orthorhombic In3AlAs2Sb2 (Amm2), substitutional Pb impurity at the In site (site 2 of 2), 1/12 substitution
functional: r²SCAN
computed gap between filled and empty levels: 0.000 eV

rhombohedral CsYIn2Cl6 (R3)
functional: r²SCAN
lattice constant a: 8.019 Å
lattice constant c: 19.03 Å

tetragonal La2Ni2In (P4/mbm), (100)-oriented surface, d_slab = 7.5 Å
functional: r²SCAN
work function: 2.6 eV

hexagonal Cr2RhN (P-6m2), neutral Cr antisite on the Rh site, 36-atom simulation cell, with respect to the elemental phases
functional: GGA-PBEsol
formation energy: 0.3 eV